Crystal & System & Method & Remark & Arithmetic mean of the ²H C_Q magnitudes at 32 sites [MHz] & ²H C_Q magnitude (min. of 32 sites) [MHz] & ²H C_Q magnitude (max. of 32 sites) [MHz] & 1σ scatter of absolute ²H C_Q values over 32 sites [MHz] & Mean magnitude of the ²H quadrupolar coupling constant C_Q over the 4 sites whose O is bonded to 1 Ga and 1 Zn [MHz] & Size of the quadrupole coupling C_Q of ²H (mean over the 4 sites where its O is bonded to 2 In) [MHz] \\
\hline
low-density amorphous structure of InGaZnO4 at 4.75 grams per cubic centimetre & hydroxyl's H at interstitial H (charge +1) & HSE06 on r²SCAN geometries & such values missed their lab check, which had only other elements; a learned potential made the glass; some sites aren't minima in HSE06; some sites include a lasting rearrangement of the glass & 0.255 & 0.114 & 0.313 & 0.049 & 0.243 & 0.290 \\